Task: estimate the r²SCAN molecular dynamics result for the recoil ejection of SiF from the surface of (110)-oriented Si slab terminated with one H per top atom and then given 9.6 F-for-H substitutions per nm² (center-of-mass impulse on SiF along the outward normal, with its Si atom 1.34 Å below the highest atom and 3 Si-Si bonds to the substrate, cell area 1.25 nm², T = 0 K) (remark: not checked against measurements).
Answer: estimated outward kinetic energy Ek retained by SiF after ejection by a recoil of 8.71 eV 0.08 eV and estimated outward kinetic energy Ek retained by SiF after ejection by a recoil of 9.189 eV 0.72 eV